Simulation summary

Formula	Space group	Case	Functional	Computed width of the largest electronic gap close to E_F [eV]	Computed energy gap between occupied and unoccupied states [eV]
SnC	No. 186	neutral Li interstitial, supercell of 48 atoms	PBE+D3(BJ)	1.451	0.000